| Formula | System | Theory | Remark | Energy barrier for the surface reaction from the adsorbed initial state [eV] |
|---|---|---|---|---|
| splitting of adsorbed H2 into 2 hydrogen adatoms on the (10-15) surface of ruthenium precovered with 2.4 ethylcyclopentadienyl ligands per square nanometer | simulation cell of 1.69 nm² in the surface plane | optB88-vdW//rev-vdW-DF2 | the same calculation in rev-vdW-DF2 missed its lab check on clean surfaces' barriers; it may split as it lands | 0.07 |
| O-transfer step from adsorbed MoO2I to the Mo(321) surface, MoO2I* → MoOI* + O* | - | r²SCAN+rVV10//rev-vdW-DF2 | the same calculation in rev-vdW-DF2 missed its lab check | 0.13 |
| F-transfer step from adsorbed CF2 to the Ir(111) surface, CF2* → CF* + F* | - | rev-vdW-DF2 | this method missed its lab check | 0.34 |
| CH3CC* → CH3C* + C* on Al-terminated γ-TiAl(110) | - | optB88-vdW//rev-vdW-DF2 | the same calculation in rev-vdW-DF2 missed its lab check | 1.16 |